DFT results

1. Nb2Ti6Si7Ge (Pmmm), sheared by +2.25% between the [100] and [010] axes: PBEsol N(E) within ~0.4 eV of EF 0.601 states/eV per atom, strain energy 1.735 meV/atom, tangential stress 1.728 GPa
2. La2NiTi3O10 (I-4m2), under biaxial strain of +1.5% in the (110) plane: PBE N(E) within ~0.4 eV of EF 0.163 states/eV per atom
3. Ag11CuSn4 (Amm2), +2.4% biaxial strain in the (001) plane: PBEsol N(E) within ~0.4 eV of EF 0.266 states/eV per atom, strain energy 6.524 meV/atom, half-trace of the in-plane stress tensor (compression negative) 2.401 GPa
4. Mn3AgN (P-4m2), +2% biaxial strain in the (001) plane: vdW-DF-cx N(E) within ~0.4 eV of EF 0.816 states/eV per atom, maximum site-projected spin moment 3.110 μ_B; vs experimental value: unstrained Mn3AgN (Pm-3m): ordered moment = 3.1 μB (for Mn)